First-principles data

ordered Mg3In0.5Al0.5 (P4/mmm), Sn-for-Mg substitution (Sn_Mg) (next to 4 In and 8 Mg), site fraction 1/24; r²SCAN+rVV10; DOS within ~0.4 eV of E_F: 0.395 states/eV per atom
InVCGe, sheet; PBEsol; DOS within ~0.4 eV of E_F: 0.543 states/eV per atom